DFT results

A neutral Ga vacancy (V(Ga)) (site 2 of 5) in indium gallium nitride (InGa5N6) (space group P3m1, #156) (36-site supercell, all Δμ = 0 relative to the elemental phases) was studied in PBEsol, where its E_f equals 7.67 eV.
Within PBEsol, a neutral As vacancy (next to 1 Al and 3 Ga) in Ga7AlP2As6 (space group R3) (32-atom cell) is found to have a theoretical ε(lowest unoccupied) − ε(highest occupied) of 0.000 eV.
Within r2SCAN, Li substituting for Mg (site 2 of 2) in Mg2Cd3Te5 (space group Cm) (1 in 6) is found to have a substitution energy E_sub of 1.11 eV.
Within r2SCAN+D3(BJ)-ATM, Al replacing In (Al(In)) in indium scandium zinc oxide (InScZnO4) (space group R3m, #160) (1-in-4 replacement) is found to have a substitution energy E_sub of -2.25 eV.
Within LAK, As replacing Si (As(Si)) in A15 Mo3Si (1-in-8 replacement) is found to have a mean density of states in a window of roughly ±0.4 eV centred on EF of 0.464 states/eV per atom.
Within PBEsol, Nb replacing vanadium (Nb(V)) in a sheet of vanadium selenide (VSe2) (+1.5% in-plane biaxial strain, 14.3% Nb doping) (remark: not the ground state; doubtful) is found to have a net spin magnetisation per cell of 3.049 μB and a largest atomic spin magnetic moment of 0.510 μB.
indium gallium aluminum antimonide (InGaAlSb3) (space group Cm, #8) was studied in r2SCAN+D3(BJ)-ATM, where its theoretical largest eigenvalue gap in the neighborhood of the Fermi level equals 0.773 eV and its theoretical ε(lowest unoccupied) − ε(highest occupied) equals 0.773 eV.
CdSnGe2O7 (space group C2) was studied in MACE-MPA-0 (machine-learned potential), where its B0 equals 123 GPa.
Within HSE06, scandium indium nitride (ScInN2) (space group P4/mmm, #123) is found to have a theoretical largest eigenvalue gap in the neighborhood of the Fermi level of 1.400 eV and a theoretical ε(lowest unoccupied) − ε(highest occupied) of 1.400 eV.
In replacing Sn (In(Sn)) in a sheet of tin oxide (SnO) (12.5% In doping) was studied in PBE, where its workfunction equals 4.59 eV.
The (1 1 0) face of zinc-blende CdTe (slab thickness = 13.8 Å) was studied in PBEsol+D3, where its conduction band minimum below the vacuum level equals 3.93 eV. As measured, CdTe (cubic, F-43m) has an electron affinity of 4.28 eV.
A neutral Zr vacancy (V(Zr)) in TaZrSe2Te2 (space group P2/m, #10) (periodic cell with 24 atoms) was studied in PBEsol, where its mean density of states in a window of roughly ±0.4 eV centred on EF equals 0.442 states/eV per atom.
In replacing W (In(W)) (site 1 of 2) in niobium tungsten molybdenum sulfide (NbW2MoS8) (space group P3m1, #156) (1-in-6 replacement) was studied in r2SCAN+rVV10, where its mean density of states in a window of roughly ±0.4 eV centred on EF equals 0.270 states/eV per atom.
Within vdW-DF-cx, the (110) surface of ZrPdSn (space group F-43m) (11.2 Å film) is found to have a workfunction of 4.22 eV.
Ga replacing Cd (Ga(Cd)) in cadmium zinc chloride (Cd2ZnCl6) (space group P-3m1, #164) (25% Ga doping) was studied in HSE06, where its theoretical largest eigenvalue gap in the neighborhood of the Fermi level equals 2.377 eV, its theoretical ε(lowest unoccupied) − ε(highest occupied) equals 0.809 eV, its net spin magnetisation per cell equals 0.983 μB and its largest atomic spin magnetic moment equals 0.459 μB.
Within r2SCAN, a 2D sheet of SiP is found to have an IP of 6.09 eV.